InNaGeSe4 in #82 / r2SCAN+rVV10 / smallest vertical gap to the next band up among states near the conduction band edge 1.08 eV / electron effective mass in the lightest direction 0.26 mₑ / maximum directional electron effective mass 0.34 mₑ / energy of the lowest opposite-spin conduction state above the conduction band minimum 0.00 eV / energy of the next band above the CBM at the same k-point, relative to the CBM 1.21 eV / smallest separation ΔE_min to the next band for near-edge hole states 0.14 eV
CaCdSe2 in P-4m2 / r2SCAN+rVV10 / smallest vertical gap to the next band up among states near the conduction band edge 1.39 eV / electron effective mass in the lightest direction 0.21 mₑ / maximum directional electron effective mass 0.26 mₑ / energy of the lowest opposite-spin conduction state above the conduction band minimum 0.00 eV / energy of the next band above the CBM at the same k-point, relative to the CBM 1.45 eV / smallest separation ΔE_min to the next band for near-edge hole states 0.00 eV